ωB97M-V/C-PCM//B3LYP-D4 predicts that the wet-etch step in which HF in water breaks the Ge-O bond of the SiGe cluster model GeH2(SiH3)-OH (explicit solvation by 3 further H2O, 1 mol dm⁻³ etchant, by an associative mechanism) (remark: this method missed its lab check) has a Gibbs free energy barrier at 25 °C (largest rise from the reactants or any preceding minimum) of 70.0 kJ mol⁻¹ and a log10 of the per-bond transition state theory rate in s⁻¹ at 25 °C in 1 M etchant of 0.5.

r2SCAN-D4/SMD//B3LYP-D4 predicts that the wet-etch step in which HF in water breaks the Zr-O bond of the ZrO2 cluster model Zr(OH)2F-OZr(OH)3 (3 additional explicit water molecules, 1 M etchant, pathway in which the metal first binds the incoming group) (remark: this method missed its lab check; another path, with a much lower barrier, may be taken instead; the metal has fewer neighbors than in many solids, so may react far more easily than its film; the metal may hold too few waters; ωB97M-V's barriers on metals are below measured ones; forms with a further bridge, which can be much lower, were left out) has a Gibbs free energy barrier at 25 °C (largest rise from the reactants or any preceding minimum) of 33.0 kJ mol⁻¹ and a log10 of the per-bond transition state theory rate in s⁻¹ at 25 °C in 1 M etchant of 7.0.

PBE0-D3(BJ)/SMD//B3LYP-D4 predicts that the aqueous cleavage of the Si-O bond of SiF2-O in the ring SiF2O(SiH2O)4 (a cluster model of SiO2) by HF (explicit solvation by 3 further H2O, 1 mol dm⁻³ etchant, associative mechanism as an alternative to the lowest route found) (remark: this method missed its lab check) has a Gibbs free energy barrier at 25 °C (largest rise from the reactants or any preceding minimum) of 52.4 kJ mol⁻¹.

ωB97M-V/SMD//B3LYP-D4 gives the aqueous oxidation of the Si-Si bond of SiH2(OH)-SiH2CH3 (a cluster model of carbon-doped silicon) by H2O2 (multistep oxidation in 1 M etchant with 3 extra explicit solvent waters) (remark: this method missed its lab check) a Gibbs free energy barrier at 25 °C (largest rise from the reactants or any preceding minimum) of 114.0 kJ mol⁻¹, a log10 of the per-bond transition state theory rate in s⁻¹ at 25 °C in 1 M etchant of -7.2 and a log_10 of the per-bond second-order Eyring rate constant (M⁻¹ s⁻¹) at 25 °C in the dilute limit of -7.2.

LC-ωPBE-D3(BJ)/SMD//B3LYP-D4 predicts that the reaction of the HF2⁻ anion with Ge(SiH3)(OH)2–SiH3 (model compound for SiGe) that cleaves the Ge–Si linkage in water (explicit solvation by 3 further H2O, 1 mol dm⁻³ etchant, by an associative mechanism) (remark: this method missed its lab check; ωB97M-V's barriers for Ge and SiGe are far above those from measured etch rates) has a Gibbs free energy barrier at 25 °C (largest rise from the reactants or any preceding minimum) of 149.5 kJ mol⁻¹ and a log10 of the per-bond transition state theory rate in s⁻¹ at 25 °C in 1 M etchant of -13.4.

LC-ωPBE-D3(BJ)/SMD//B3LYP-D4 predicts that the aqueous cleavage of the Si-H bond of SiH(SiH3)2-H (a cluster model of silicon) by HF with HCl (3 further explicit waters, etchant at 1 mol/L, its parts already together, direct path with no adduct) (remark: this method missed its lab check) has a Gibbs free energy barrier at 25 °C (largest rise from the reactants or any preceding minimum) of 98.5 kJ mol⁻¹ and a log10 of the reaction rate per bond in 1/s from the Eyring equation at 25 °C with the preassociated etchant complex at 1 M of -4.5.

LC-ωPBE-D3(BJ)/SMD//B3LYP-D4 gives the aqueous oxidation of the Si-H bond of Si(SiH3)(CH3)(OH)-H (a cluster model of silicon with carbon) by peracetic acid (concerted oxidation pathway, an alternative to the lowest one located, 3 additional explicit waters, etchant concentration 1 mol/L) (remark: this method missed its lab check) a Gibbs free energy barrier at 25 °C (largest rise from the reactants or any preceding minimum) of 145.2 kJ mol⁻¹.

PBE0-D3(BJ)/SMD//B3LYP-D4 gives the aqueous cleavage of the Ge-H bond of GeH(GeH3)2-H (a cluster model of germanium) by NH2O⁻ (3 further explicit waters, etchant at 1 mol/L, direct path with no adduct) (remark: this method missed its lab check; ωB97M-V's barriers for Ge and SiGe are far above those from measured etch rates) a Gibbs free energy barrier at 25 °C (largest rise from the reactants or any preceding minimum) of 126.8 kJ mol⁻¹ and a log10 of the per-bond transition state theory rate in s⁻¹ at 25 °C in 1 M etchant of -9.4.

r2SCAN-D4/SMD//B3LYP-D4 gives the wet-etch step in which HCl in water breaks the V-O bond of the V2O5 cluster model VO(OH)2-OVO(OH)2 (with 3 extra waters treated explicitly, 1 mol L⁻¹ preassembled etchant, metal first coordinates the incoming group) (remark: this method missed its lab check; the metal has fewer neighbors than in many solids, so may react far more easily than its film; the metal may hold too few waters; ωB97M-V's barriers on metals are below measured ones; forms with a further bridge, which can be much lower, were left out) a Gibbs free energy barrier at 25 °C (largest rise from the reactants or any preceding minimum) of 55.8 kJ mol⁻¹ and a log10 of the reaction rate per bond in 1/s from the Eyring equation at 25 °C with the preassociated etchant complex at 1 M of 3.0.

PBE0-D3(BJ)/SMD//B3LYP-D4 gives the aqueous-phase reaction SiH3-SiH3 + OH⁻ (Si–Si cleavage, Si cluster model) (explicit solvation by 3 further H2O, 1 mol dm⁻³ etchant, by an associative mechanism) (remark: this method missed its lab check) a Gibbs free energy barrier at 25 °C (largest rise from the reactants or any preceding minimum) of 53.5 kJ mol⁻¹ and a log10 of the per-bond transition state theory rate in s⁻¹ at 25 °C in 1 M etchant of 3.4.

r2SCAN-D4/SMD//B3LYP-D4 predicts that the aqueous cleavage of the Si-O bond of SiF2-O in the ring SiF2O(SiH2O)4 (a cluster model of SiO2) by H3PO4 (explicit solvation by 3 further H2O, 1 mol dm⁻³ etchant, by an associative mechanism) (remark: this method missed its lab check) has a Gibbs free energy barrier at 25 °C (largest rise from the reactants or any preceding minimum) of 46.4 kJ mol⁻¹ and a log10 of the per-bond transition state theory rate in s⁻¹ at 25 °C in 1 M etchant of 4.7.

PBE0-D3(BJ)/SMD//B3LYP-D4 predicts that Si–C bond cleavage by HF in the low-k organosilicate cluster model Si(OH)3-CH3 in aqueous solution (explicit solvation by 3 further H2O, 1 mol dm⁻³ etchant, by an associative mechanism) (remark: this method missed its lab check) has a Gibbs free energy barrier at 25 °C (largest rise from the reactants or any preceding minimum) of 159.4 kJ mol⁻¹ and a log10 of the per-bond transition state theory rate in s⁻¹ at 25 °C in 1 M etchant of -15.1.

ωB97M-V/C-PCM//B3LYP-D4 predicts that In-As bond oxidation in an aqueous medium with Br2 as the oxidizing agent (InAs represented by an In(OH)2(H2O)-AsH2 cluster) (pathway other than the lowest located, oxidation via two or more elementary steps, 3 additional waters treated explicitly, 1 molar etchant) (remark: this method missed its lab check; rough, as a constrained structure stands in for a saddle; the metal has fewer neighbors than in many solids, so may react far more easily than its film; the metal may hold too few waters; ωB97M-V's barriers on metals are below measured ones) has a Gibbs free energy barrier at 25 °C (largest rise from the reactants or any preceding minimum) of 25.1 kJ mol⁻¹.

r2SCAN-D4/SMD//B3LYP-D4 predicts that germanium–fluorine bond rupture by water in [GeF4–F]⁻(aq) (extra explicit H2O: 3, medium: pure water, mechanism: associative) (remark: this method missed its lab check) has a Gibbs free energy barrier at 25 °C (largest rise from the reactants or any preceding minimum) of 61.0 kJ mol⁻¹ and a log10 of the pseudo-first-order Eyring rate constant per bond in s⁻¹ at 25 °C in pure water of 2.1.

LC-ωPBE-D3(BJ)/SMD//B3LYP-D4 gives the aqueous cleavage of the Si-Ge bond of SiH3-GeH3 (a cluster model of SiGe) by HF (3 further explicit waters, etchant at 1 mol/L, associative path) (remark: this method missed its lab check; ωB97M-V's barriers for Ge and SiGe are far above those from measured etch rates) a Gibbs free energy barrier at 25 °C (largest rise from the reactants or any preceding minimum) of 101.2 kJ mol⁻¹ and a log10 of the per-bond transition state theory rate in s⁻¹ at 25 °C in 1 M etchant of -4.9.

r2SCAN-D4/SMD//B3LYP-D4 predicts that aqueous-phase scission of the silicon–oxygen bond in Si(OH)3-OSi(OH)3 (a molecular model for SiO2) by H2O2 (whose oxygen–oxygen bond stays intact) (explicit solvation by 3 further H2O, 1 mol dm⁻³ etchant, by an associative mechanism) (remark: this method missed its lab check) has a Gibbs free energy barrier at 25 °C (largest rise from the reactants or any preceding minimum) of 68.7 kJ mol⁻¹ and a log10 of the per-bond transition state theory rate in s⁻¹ at 25 °C in 1 M etchant of 0.8.

ωB97M-V/SMD//B3LYP-D4 gives the splitting of the Ge-Ge bond by HF under aqueous conditions in the GeH2F-GeH3 cluster representing germanium (explicit solvation by 3 further H2O, 1 mol dm⁻³ etchant, by an associative mechanism) (remark: this method missed its lab check; ωB97M-V's barriers for Ge and SiGe are far above those from measured etch rates) a Gibbs free energy barrier at 25 °C (largest rise from the reactants or any preceding minimum) of 138.1 kJ mol⁻¹, a log10 of the per-bond transition state theory rate in s⁻¹ at 25 °C in 1 M etchant of -11.4 and a log_10 of the per-bond second-order Eyring rate constant (M⁻¹ s⁻¹) at 25 °C in the dilute limit of -11.4.

PBE0-D3(BJ)/SMD//B3LYP-D4 gives the aqueous cleavage of the Si-C bond of Si(CH2SiH3)2(OH)-CH2SiH3 (a cluster model of SiC or SiCO) by water (3 further explicit waters, in pure water, direct path with no adduct) (remark: this method missed its lab check) a Gibbs free energy barrier at 25 °C (largest rise from the reactants or any preceding minimum) of 178.7 kJ mol⁻¹ and a log10 of the pseudo-first-order Eyring rate constant per bond in s⁻¹ at 25 °C in pure water of -18.5.

LC-ωPBE-D3(BJ)/SMD//B3LYP-D4 predicts that the aqueous cleavage of the Ge-Si bond of Ge(SiH3)(OH)2-SiH3 (a cluster model of SiGe) by water (helped by NH3) (3 further explicit waters, etchant at 1 mol/L, an alternative to the lowest path found, direct path with no adduct) (remark: this method missed its lab check; ωB97M-V's barriers for Ge and SiGe are far above those from measured etch rates) has a Gibbs free energy barrier at 25 °C (largest rise from the reactants or any preceding minimum) of 117.7 kJ mol⁻¹.

DLPNO-CCSD(T)/CBS//B3LYP-D4 plus ωB97M-V/SMD solvation predicts that F⁻-promoted aqueous Si-Si hydrolysis in Si(SiH3)F2-SiH3 (Si cluster model) (explicit solvation by 3 further H2O, 1 mol dm⁻³ etchant, by an associative mechanism) (remark: this method missed its lab check) has a free energy of activation ΔG_act (25 °C, max. rise from reactants or any prior minimum, even off-path) of 77.5 kJ mol⁻¹ and a log10 of the per-bond transition state theory rate in s⁻¹ at 25 °C in 1 M etchant of -0.8.

PBE0-D3(BJ)/SMD//B3LYP-D4 predicts that the reaction of Si(NH2)3-N(SiH3)2 (Si3N4 cluster model) with two HF in water to break the Si–N bond (associative mechanism, 3 additional explicit waters, preformed etchant complex at 1 mol/L) (remark: this method missed its lab check; probably overstates the barrier, as another protonated group would leave first; another path, with a much lower barrier, may be taken instead; ωB97M-V's Si-N barriers are far below those from measured etch rates) has a Gibbs free energy barrier at 25 °C (largest rise from the reactants or any preceding minimum) of 73.5 kJ mol⁻¹ and a log10 of the reaction rate per bond in 1/s from the Eyring equation at 25 °C with the preassociated etchant complex at 1 M of -0.1.

PBE0-D3(BJ)/SMD//B3LYP-D4 gives the aqueous cleavage of the Si-O bond of Si(CH3)2(CH2OC(O)(C(CH3)(=CH2)))-OCH3 by OH⁻ (explicit solvation by 3 further H2O, 1 mol dm⁻³ etchant, by an associative mechanism) (remark: this method missed its lab check) a Gibbs free energy barrier at 25 °C (largest rise from the reactants or any preceding minimum) of 60.7 kJ mol⁻¹ and a log10 of the per-bond transition state theory rate in s⁻¹ at 25 °C in 1 M etchant of 2.2.

PBE0-D3(BJ)/SMD//B3LYP-D4 predicts that the oxidation in water of the germanium–hydrogen bond of Ge(GeH3)(OH)2-H, a cluster representing germanium, by H2O2 (3 extra explicit waters, c(etchant) = 1 mol/L, oxidation in one step) (remark: this method missed its lab check; B3LYP-D4 and ωB97M-V disagree, so the saddle may be misplaced; ωB97M-V's barriers for Ge and SiGe are far above those from measured etch rates) has a Gibbs free energy barrier at 25 °C (largest rise from the reactants or any preceding minimum) of 126.1 kJ mol⁻¹ and a log10 of the per-bond transition state theory rate in s⁻¹ at 25 °C in 1 M etchant of -9.3.

LC-ωPBE-D3(BJ)/SMD//B3LYP-D4 predicts that hydrolytic Si–N scission mediated by aqueous HF in a SiF3-NHSiH3 cluster representing silicon nitride (explicit solvation by 3 further H2O, 1 mol dm⁻³ etchant, associative mechanism as an alternative to the lowest route found) (remark: this method missed its lab check; rough, as a constrained structure stands in for a saddle; ωB97M-V's Si-N barriers are far below those from measured etch rates) has a Gibbs free energy barrier at 25 °C (largest rise from the reactants or any preceding minimum) of 73.6 kJ mol⁻¹.